DFT results

Within G₀W₀@HSE06 (with r2SCAN's spin-orbit coupling added), LaAsP4 in P21/m (start: HSE06) is found to have a lowest direct HSE06+G0W0 bandgap with SOC of 1.63 eV and a minimum direct gap minus fundamental gap (G0W0 on HSE06, with spin-orbit coupling) of 0.85 eV.